Formula; Symmetry; System; Method; Shear modulus [GPa]; Young's modulus [GPa]
LiEuAs; Pnma, #62; -; r²SCAN+rVV10; 35.1; 84
Ti2Ta; P6/mmm; -; DFT-r2SCAN; 50; 135
YHf4Ga4As; Pmmn; -; DFT-r2SCAN; 75; 184
DyIrSn; P-62m, #189; -; DFT-r2SCAN; 46; 123
LiMgNi2B2; P6222; no spin; DFT-r2SCAN; 61; 160
FeRuO4; P2_1/c, #14; -; r²SCAN+U; 97; 252
YPdSb; P6_3mc, #186; -; DFT-r2SCAN; 44; 115
ReNi2Os; Cmcm, #63; -; DFT-r2SCAN; 111; 299
TaWB2; Amm2, #38; -; DFT-PBE; 200; 496
Hf3Ni2PtSn3; Imm2, #44; -; DFT-r2SCAN; 80; 202
TlPb2SbTe4; R-3m; -; DFT-r2SCAN; 19.7; 49
ScAgSn; F-43m, #216; -; DFT-r2SCAN; 41; 105